Q: What does PBEsol+DMFT give for N6 Nb3 Ta2 V1 in P6̄m2, #187?
A: The highest long-lived on-site d-electron moment in the paramagnetic (PM) phase is 0.249 μ_B, the largest instantaneous d-shell moment m_inst is 1.746 μ_B and the effective mass enhancement is 1.138.

Q: What does PBEsol+DMFT give for Nb3 Ta4 in P6/mmm, #191 (ε_biax = -3.6% in the (0001) plane)?
A: The highest long-lived on-site d-electron moment in the paramagnetic (PM) phase is 0.055 μ_B, the largest instantaneous d-shell moment m_inst is 1.710 μ_B and the effective mass enhancement is 1.028.

Q: What does PBEsol+DMFT give for MoNi in P21/m?
A: The highest long-lived on-site d-electron moment in the paramagnetic (PM) phase is 0.087 μ_B, the largest instantaneous d-shell moment m_inst is 1.757 μ_B and the effective mass enhancement is 1.294.

Task: estimate the PBEsol+DMFT result for Ge1 Mg4 Mn4 Si2 Sn1 in I4mm, #107.
Answer: highest long-lived on-site d-electron moment in the paramagnetic (PM) phase 2.920 μ_B and largest instantaneous d-shell moment m_inst 3.222 μ_B

Q: What does PBEsol+DMFT give for Fe2 Mg1 O3 in C2/m, #12 (P = 1.5 GPa) (remark: not the ground state)?
A: The highest long-lived on-site d-electron moment in the paramagnetic (PM) phase is 3.848 μ_B and the largest instantaneous d-shell moment m_inst is 3.867 μ_B.

Task: estimate the PBEsol+DMFT result for C1 Pb1 V2 in P6₃/mmc, #194.
Answer: highest long-lived on-site d-electron moment in the paramagnetic (PM) phase 0.187 μ_B, largest instantaneous d-shell moment m_inst 1.821 μ_B and effective mass enhancement 1.233

Task: estimate the PBEsol+DMFT result for ZrCoNiSi2 in I-4m2 (-1% uniaxial strain along [001]).
Answer: highest long-lived on-site d-electron moment in the paramagnetic (PM) phase 0.383 μ_B, largest instantaneous d-shell moment m_inst 1.376 μ_B and effective mass enhancement 1.464

Task: estimate the PBEsol+DMFT result for Li1 S3 V1 in Cm, #8.
Answer: highest long-lived on-site d-electron moment in the paramagnetic (PM) phase 0.000 μ_B and largest instantaneous d-shell moment m_inst 1.709 μ_B